First-principles data

PBE run on RhCo4Ni2 (R3m, no. 160), +3% biaxial strain in the (0001) plane finished: atomic volume = 12.0 Å3/atom